Ta on Zr's site next to a vacancy of O in monoclinic ZrO2 (P21/c) (charge 0, spin 1/2, on the O site with 4 Zr at a mean 2.21 Å, about C1 symmetry, nucleus: Zr with 7 O at 2.04 to 2.27 Å, 3.58 Å from the atom with the most spin) was studied in HSE06 (remark: hardly checked against measurements for such a metal; the isotropic part is numerically unsure by about 3 MHz; the isotropic part lacks core polarization), where its ⁹¹Zr isotropic hyperfine coupling constant equals -5.62 MHz.